Calculated properties

According to DFT (PBEsol), thallium hexafluoroarsenate (R-3) (under biaxial strain of +3% in the (11-20) plane, other dimensions fixed) has an elastic strain energy of 2.843 meV/atom and a mean in-plane normal stress in the tension-positive convention of 0.872 GPa.
At the GAM level, CaCdAsH (P63mc) (+1% [11-20] uniaxial strain) shows an elastic strain energy of 0.368 meV/atom and an applied uniaxial stress (σ > 0 for tension) of 0.596 GPa.
According to r2SCAN meta-GGA, CsI2 (C2/m) (+6.75% shear strain between [010] and [100]) has an elastic strain energy of 1.893 meV/atom and a shear component of the stress tensor of 0.163 GPa.
At the MACE-MPA-0 (machine-learned potential) level, Co4Si (I4/m) (-1% [001] uniaxial strain) shows an elastic strain energy of 0.534 meV/atom and an applied uniaxial stress (σ > 0 for tension) of -1.599 GPa.
According to DFT-LDA, vanadium pentasulfide (P21/m) (+1% (001) biaxial strain) has an elastic strain energy of 1.404 meV/atom and a mean in-plane normal stress in the tension-positive convention of 1.258 GPa.
At the HSE06 hybrid DFT level, AlCu (P6/mmm) (+2.4% uniaxial strain along [1-100], other dimensions held) (remark: doubtful) shows an elastic strain energy of 3.895 meV/atom.
According to PBEsol+D3(BJ), InAl3P2As2 (R3m) (+2% (0001) biaxial strain) has an elastic strain energy of 8.823 meV/atom and a mean in-plane normal stress in the tension-positive convention of 3.119 GPa.
According to PET-OMAD-S (machine-learned potential), GaAl5P5As (Cm) (+1% (001) biaxial strain) has an elastic strain energy of 2.093 meV/atom and a mean in-plane normal stress in the tension-positive convention of 1.599 GPa.
At the r2SCAN meta-GGA level, In3Al2P5 (I-4m2) (-2% biaxial strain in the (001) plane) shows an elastic strain energy of 6.716 meV/atom and a mean in-plane normal stress in the tension-positive convention of -2.333 GPa.
According to r2SCAN meta-GGA, RbTaSCl4 (C2) (under biaxial strain of +2% in the (010) plane, other dimensions fixed) has an elastic strain energy of 1.779 meV/atom and a mean in-plane normal stress in the tension-positive convention of 0.458 GPa.
At the DFT (PBEsol) level, MgZnO2 (Pmmn) (+1% (100) biaxial strain) shows an elastic strain energy of 1.870 meV/atom and a mean in-plane normal stress in the tension-positive convention of 3.373 GPa.
According to DFT (PBEsol), Ga5Al2SbAs6 (R3m) (+1% [11-20] uniaxial strain) has an elastic strain energy of 0.647 meV/atom and an applied uniaxial stress (σ > 0 for tension) of 0.934 GPa.